First-principles data

- vapor-phase oxidative addition (OA) step MoI4 + N2H4 → Mo(NH2)2I4: ωB97X-D3(BJ) relative entropy of the step-2-of-2 transition state with respect to the separated reactants at 298 K and 1 bar, triplet pathway -168.4 J/(mol K), zero-point term in the enthalpy of activation of step 2 of 2 on the triplet pathway, referenced to separated reactants -2.6 kJ mol⁻¹
- amorphous gallium-zinc oxide (1:2 Ga:Zn), O atom (bonded to 1 Ga and 4 Zn; to 4 Zn without the defect; 3.32 Å from the defect) at an O vacancy (charge 0; the missing O was bonded to 4 Zn; nearest metals Zn at 1.5 Å, Zn at 1.6 Å, Zn at 1.9 Å, Zn at 2.2 Å and Zn at 3.1 Å): LAK on r²SCAN geometries (remark: such values missed their lab check; a learned potential made the glass; the sign means little, as η is near 1) oxygen-17 quadrupolar coupling C_Q -1.17 MHz
- HfSiO4 (I41/amd, tetragonal), P_Si–Vac_O center, charge 0, spin 1/2, about Cs symmetry: r²SCAN on HSE06 geometries (remark: this charge is never the stable one) total net spin on hafnium atoms 0.57 electrons, total net spin on oxygen atoms 0.26 electrons, total net spin on phosphorus atoms 0.14 electrons, total net spin on silicon atoms 0.02 electrons
- amorphous indium-zinc oxide (1:5 In:Zn), O atom (of those within 4 Å) whose 1s level changes most at an O vacancy holding one H (charge -1; with two electrons trapped on metals): r2SCAN (remark: such values missed their lab check; a learned potential made the glass; most sites may ionize in a larger cell; some sites include a lasting rearrangement of the glass; most sites are probably less stable than at charge +1) 19-site mean of the magnitude of C_Q = eQV_zz/h for O-17 2.46 MHz, ¹⁷O NMR quadrupolar coupling magnitude abs(C_Q), lowest of 19 sites 0.78 MHz, largest absolute ¹⁷O quadrupole coupling constant C_Q among 19 sites 4.82 MHz, 1σ variation over 19 sites in the unsigned ¹⁷O NMR quadrupolar coupling C_Q 1.13 MHz, 4-site mean of the magnitude of C_Q = eQV_zz/h for O-17 bound to 2 In and 2 Zn 2.30 MHz, 7-site mean of the magnitude of C_Q = eQV_zz/h for O-17 bound to 1 In and 3 Zn 1.87 MHz